Calculated properties

GGA-PBEsol predicts that Ga at the Σ3 (112)[1-10] symmetric tilt grain boundary in fcc Al (one solute atom per 0.78 nm²) (remark: the same calculation in r2SCAN missed its lab check) has an E_seg,min (from a bulk Al substitutional site, negative if bound) of -0.12 eV.